Calculated properties

compound, system, method, remark, vertical charge transition level above the Si VBM (charge -1 → -2) [eV], reorganisation energy released in charge state -2 after vertical charge transition from -1 [eV], vertical charge transition level above the Si VBM (charge -2 → -1) [eV], reorganisation energy released in charge state -1 after vertical charge transition from -2 [eV], ΔQ between the relaxed geometries of charge states -1 and -2 [amu^½ Å]
near-interfacial V_Si center in a Si3N4-on-Si(001) stack, "9.3 Å into Si from interface 1, 4-fold Si-coordinated site", HSE06 hybrid DFT, one site in one model; the defect moves or rebonds away from this site; the carrier is trapped on other atoms nearby; this method missed its lab check; includes rebonding, 1.28, 0.27, 0.77, 0.23, 2.6